According to rev-vdW-DF2, the band of the Mo-O stretch of O bonded to Mo and Si (mixed with the Si-O stretch of O bonded to Mo and Si; bend of OH bonded to Si; one mode per cell) at the reacting site before the step O-MoCl4* + BEt3 → O-MoEtCl3* + BEt2Cl (earlier: MoCl5 binds at O-H and loses Cl as HCl) on α-cristobalite SiO2(101) with 4.9 single silanols per nm² (1.6 nm² cell) has an average length of the bonds undergoing the stretching vibration of 1.803 Å.